- gas-phase reaction BMe2(nBu) → BMe2 + nBu: PBE0-D3(BJ) B-C distance to the leaving ligand in the reactant 1.571 Å, total Wiberg-Mayer bond order to the leaving ligand 1.01, relaxed force constant of the bond that breaks 361 N/m, Bader charge on the leaving ligand in the reactant -0.66 e, electronic dissociation energy to unrelaxed fragments 471 kJ/mol